Computed values

orthorhombic MgZn3F8 in Immm, orthorhombic by DFT (PBEsol) → bulk modulus 109 GPa
rhombohedral SiGe5N8 in R-3m, rhombohedral by SevenNet-0 (machine-learned potential) → bulk modulus 231 GPa
SiGe in Pmma by GFN1-xTB (tight binding) → bulk modulus 77 GPa
tetragonal SiGe2C5 in I-42m, tetragonal by GFN1-xTB (tight binding) → bulk modulus 230 GPa
rhombohedral PbCdTe2 in R-3m, rhombohedral by DFT (PBE) → bulk modulus 42 GPa
monoclinic Y2Sc2HfZrO10 in Cm, monoclinic by SevenNet-0 (machine-learned potential) → bulk modulus 148 GPa
rhombohedral Cd2InGa3O8 in R-3m, rhombohedral by DFT (PBE) → bulk modulus 145 GPa
Si2SnGe in P-4m2 by PET-OMat-S (machine-learned potential) → bulk modulus 62 GPa